Calculated properties

cubic ordered Hf0.5Zr0.5Mo2 in F-43m, #216 / DFT-PBEsol / a 7.512 Å
monoclinic Hf2ZrTiSi8 in Pm, #6, neutral antisite Zr on the Hf sublattice (site 2 of 2), simulation box of 24 atoms / DFT (LDA) / average outward displacement of the defect's nearest neighbors 0.008 Å / maximum displacement of a host atom from its unrelaxed position 0.010 Å
hexagonal Cu3Zn in P-6m2, #187, neutral missing Zn atom, 36-atom host supercell, Zn-rich regime / PET-OMAD-S (machine-learned potential) / defect formation enthalpy ΔHf 0.88 eV
orthorhombic ordered W0.5Mo0.5Se2 in Pmma, #51, ultrathin sheet, number of layers: 3 / DFT-PBE / valence band maximum below the vacuum level 4.89 eV
tetragonal LiAl3 in I4/mmm, #139, (100)-oriented surface, 6.1-Å-thick slab / DFT-PBE / density of electronic states g(E) within roughly 0.2 eV on either side of the Fermi level 0.345 states/eV per atom
monoclinic Ni3Sn2Bi2 in C2/m, #12 / DFT-r2SCAN / formation energy per atom -0.01 eV per atom
MgGeFe4O8 in F-43m, neutral O vacancy (next to 1 Ge), 28-atom cell / DFT-PBEsol / maximum displacement of a host atom from its unrelaxed position 0.178 Å
orthorhombic Ta2WMoSi8 in Cmm2, #35, (010)-oriented surface, 4.0-Å-thick slab / DFT-r2SCAN / electron work function 4.50 eV